Simulation summary

trigonal Cu3O (space group P-31m)
functional: HSEsol
V/N: 10.6 Å3/atom

monoclinic Sc2Te3 (scandium(III) telluride) (space group P21/m)
functional: SCAN+rVV10
effective mass of electrons: 0.59 m₀

TaRuNiCu (space group Pmmm), -1.6% biaxial strain in the (001) plane
functional: r²SCAN
lowest zone-centre optic mode frequency (negative when imaginary): 140.0 cm-1

monoclinic Sc3SbS3 (space group Cm)
functional: HSE
ΔEf: -1.47 eV atom⁻¹